Simulation summary

Ca3Pd2Zn9 (0 0 1) surface (Immm, no. 71) by r²SCAN -> work function 3.09 eV
AgCuZnSiTe4 (I-4, no. 82) by r2SCAN+rVV10 -> lattice thermal conductivity along the a axis at room temperature from the Boltzmann transport equation with r2SCAN 2.97 W m-1 K-1, κ_lat,b (300 K, BTE, r2SCAN) 2.97 W m-1 K-1, c-axis phonon thermal conductivity κ_ph at room temperature (Boltzmann transport equation, r²SCAN meta-GGA) 2.34 W m-1 K-1, thermal-conductivity-weighted median phonon mean free path at room temperature from r2SCAN BTE calculations 69.1 nm, lattice contribution to the thermal conductivity at room temperature (directional average, single isotope per element, r2SCAN + BTE) 2.80 W m-1 K-1, r2SCAN BTE 4ph share of heat-carrying phonon scattering at room temperature 17.6 %
LiIrF6 (R-3), (01-12) surface by r²SCAN -> ionization potential (IP) 7.74 eV
Ni2Se3 (P-31c, no. 163) by r2SCAN+rVV10 -> largest atom-resolved magnetic moment 0.64 μ_B, net magnetization 0.04 T, absolute spin polarisation at the Fermi level 56 %
K2Ta3Cl9 (C2/m, no. 12) by r2SCAN, of the electrons alone, at long wavelengths -> RI 1.878, linear birefringence 0.019
RaMn2As2 (I4/mmm) by r²SCAN -> crystal density 6.62 g/cc, decomposition energy (negative if stable) -194 meV/atom, cohesive energy E_c 3.68 eV/atom
La3Nb8O24 (C2/m, no. 12) by r²SCAN -> magnetization M 0.00 μB/atom
InSiS3 (P-31m) by r2SCAN+rVV10 with independent particles and HSE06's gap, where absorption reaches 1 per μm (remark: by direct transitions alone, 0.82 eV above the indirect gap) -> photon energy at α = 1 × 10⁴ cm⁻¹ 2.93 eV
NaGe3P3 (Pmc2_1, no. 26), temperature: 300 by Boltzmann equation in PET-MAD, on a structure that the potential relaxed and DFT didn't -> coherence fraction κ_C/κ_L at room temperature (MLIP, BTE) 2.58 %, relative contribution of four-phonon processes to the scattering of heat-carrying modes at room temperature, from the Boltzmann transport equation with a machine-learned potential 10.7 %, phonon mean free path at 50% cumulative lattice thermal conductivity at room temperature (BTE, machine-learning potential) 22.8 nm, BTE-calculated a-axis lattice thermal conductivity κ_L at room temperature using a machine learning potential (MLP) 9.09 W m-1 K-1, lattice thermal conductivity along the b axis at room temperature from the Boltzmann transport equation with a machine-learning potential 0.83 W m-1 K-1, κ_L,c(300 K) from MLIP + phonon BTE 1.94 W m-1 K-1
ZnBe2Te3 (Imm2, no. 44), temperature: 300 by r2SCAN+rVV10 -> r2SCAN-BTE phonon thermal conductivity at room temperature, maximised over all directions 24.84 W m-1 K-1, lattice contribution to the thermal conductivity at room temperature (directional average, single isotope per element, r2SCAN + BTE) 23.42 W m-1 K-1, r2SCAN BTE 4ph share of heat-carrying phonon scattering at room temperature 7.8 %, thermal-conductivity-weighted median phonon mean free path at room temperature from r2SCAN BTE calculations 153.3 nm, lattice thermal conductivity along the a axis at room temperature from the Boltzmann transport equation with r2SCAN 24.84 W m-1 K-1, κ_lat,b (300 K, BTE, r2SCAN) 18.83 W m-1 K-1
PbAl2O(BO3)2 (R32, no. 155) by r²SCAN -> average volume per atom 14.2 Å^3/atom
hexagonal rubidium hexafluorogermanate (P6_3mc, no. 186) by r2SCAN+rVV10 -> magnetization M 0.00 μB/atom